Simulation summary

At the PET-MAD-S 1.6+D3(BJ) (machine-learned potential) level, a free-standing 2D crystal of rhombohedral InYSe3 in R3m, No. 160 (1 monolayer) shows a formation energy of -1.35 eV per atom.
At the PBEsol+D3(BJ) level, Ga substituting for Hg in Cd2Hg2SeTe3 in P-4m2 (1 in 8) shows a calculated gap between filled and empty levels of 0.000 eV.
According to HSE06 hybrid DFT, rhombohedral Ga5ZnCu9Y3 in R32, No. 155 (pair arrangement: intermediate) has a density of states within about 0.4 eV of the Fermi level of 0.388 states/eV per atom.
At the r2SCAN meta-GGA level, a S-for-O substitution (SO) (site 6 of 8) in triclinic bismuth niobate in P-1, No. 2 (1 out of 16) shows a substitution energy of 3.40 eV.
According to DFT (PBEsol), a Br-for-O substitution (BrO) (site 3 of 3) in rhombohedral La4Ba3O9 in R3, No. 146 (1 out of 18) has a substitution energy of 2.72 eV.
At the r2SCAN meta-GGA level, a (001)-oriented film of Ir2Cr (approximately 8 Å in thickness, {0001}-oriented in the parent hexagonal frame, palladium in place of the outermost iridium) (remark: doubtful) shows a work function of 4.70 eV.
At the r²SCAN+SOC level, a neutral Ta antisite on the Pd site (TaPd) (site 4 of 4) in tetragonal Pd9TaSb2 in P4/mmm, No. 123 (24-atom supercell) shows a density of states within about 0.4 eV of the Fermi level of 0.504 states/eV per atom.
At the r2SCAN meta-GGA level, tetragonal Ag5Zr in P4/mmm, No. 123 shows a volume of 18.1 Å³ per atom.